Q: What does DFT (PBEsol) give for Pd8Au2Te (palladium gold telluride) [C2/m]?
A: The compression modulus is 185 GPa.

Task: estimate the PET-OMat-S (machine-learned potential) result for Hf5Co4Pd intermetallic [P4/mmm].
Answer: compression modulus 145 GPa

Q: What does SevenNet-0 (machine-learned potential) give for Mg5Pd4In4 intermetallic [I4/m]?
A: The compression modulus is 52 GPa.

Task: estimate the DFT (PBEsol) result for Zr2AgAl2 [P4/mbm].
Answer: compression modulus 115 GPa

Q: What does SevenNet-0 (machine-learned potential) give for NbTa2NiAl8 intermetallic [Fmmm]?
A: The compression modulus is 136 GPa.

Task: estimate the PET-OMat-S (machine-learned potential) result for TaRh8 intermetallic [I4/mmm].
Answer: compression modulus 241 GPa

Task: estimate the DFT (PBEsol) result for β-MoNi4.
Answer: compression modulus 253 GPa

Task: estimate the PET-OMat-S (machine-learned potential) result for Hf4InC2Sb [P-6m2].
Answer: compression modulus 132 GPa

Q: What does MACE-MPA-0 (machine-learned potential) give for Sc2IrO6 (scandium iridium oxide) [P42/mnm]?
A: The compression modulus is 176 GPa.

Q: What does DFT (PBEsol) give for Nb2Co2In intermetallic [P4/mbm]?
A: The compression modulus is 195 GPa.

Q: What does PET-OMat-S (machine-learned potential) give for Ge5Si4C [R3m]?
A: The compression modulus is 78 GPa.

Task: estimate the DFT (PBEsol) result for Ti2Al3 [I4/mmm].
Answer: compression modulus 100 GPa

Task: estimate the PET-MAD-S 1.6+D3(BJ) (machine-learned potential) result for Li2BaCaP2 [P-3m1].
Answer: compression modulus 48 GPa

Task: estimate the PET-OMAD-S (machine-learned potential) result for Ta3Mo5 [I4mm].
Answer: compression modulus 228 GPa

Q: What does PET-OMat-S (machine-learned potential) give for Cu2CoGeO5 [C2/m]?
A: The compression modulus is 101 GPa.

Q: What does DFT (PBEsol) give for La2Co2GeSi [P4mm]?
A: The compression modulus is 62 GPa.

Q: What does r2SCAN meta-GGA give for Sr2ZrTaO6 (strontium zirconium tantalum oxide) [Fm-3m]?
A: The compression modulus is 181 GPa.

Task: estimate the PET-OMat-S (machine-learned potential) result for PdAu2Sn2Sb2 (palladium gold tin antimonide) [C2/m].
Answer: compression modulus 72 GPa

Task: estimate the SevenNet-l3i5 (machine-learned potential) result for InAuZrTe3 (indium gold zirconium telluride) [P21/m] (remark: doubtful: it relaxed to a cell whose proportions differ from the given one's by over 8%).
Answer: compression modulus 23 GPa

Q: What does DFT (PBEsol) give for TaPt2Se3Te3 [Cm]?
A: The compression modulus is 33 GPa.

Q: What does DFT (PBEsol) give for ZrNiBi intermetallic [F-43m]?
A: The compression modulus is 116 GPa.

Q: What does MACE-MPA-0 (machine-learned potential) give for Nb8NiPt3 [I4mm]?
A: The compression modulus is 204 GPa.

Task: estimate the r2SCAN meta-GGA result for Fr3Ag3Sb2 (francium silver antimonide) [R-3m].
Answer: compression modulus 17 GPa

Task: estimate the r2SCAN+D3(BJ) result for Al4Se3SCl4 [P3m1].
Answer: compression modulus 26 GPa

Task: estimate the r2SCAN meta-GGA result for KSrBi intermetallic [P4/nmm].
Answer: compression modulus 15 GPa

Q: What does DFT (PBEsol) give for SrFeO2Cl [C2/m] (remark: not the ground state)?
A: The compression modulus is 61 GPa.

Q: What does MACE-MPA-0 (machine-learned potential) give for MgPd2Ag6 intermetallic [C2/m]?
A: The compression modulus is 90 GPa.

Task: estimate the PET-OMAD-S (machine-learned potential) result for Au4In5Sn3 [I-42m].
Answer: compression modulus 68 GPa

Q: What does DFT (PBEsol) give for YAgCu intermetallic [I4mm]?
A: The compression modulus is 90 GPa.

Q: What does DFT-LDA give for HgZn2Te3 (mercury zinc telluride) [Imm2]?
A: The compression modulus is 52 GPa.

Q: What does r2SCAN meta-GGA give for Sc2ZrNiCu2AlGa2 [Amm2]?
A: The compression modulus is 119 GPa.

Q: What does MACE-MPA-0 (machine-learned potential) give for Sc2Hf2PdPt11 [I4/mmm]?
A: The compression modulus is 221 GPa.